[PBEsol+U] CuSnSbSe3 in No. 11, (110) slab, thickness t = 10.7 Å (remark: doubtful: it includes the strain energy of another functional's geometry): γ_surf = 0.3 J/m2
[r²SCAN] Zr10Ga2CdIn3 in Fmm2: average volume per atom = 22 Å3/atom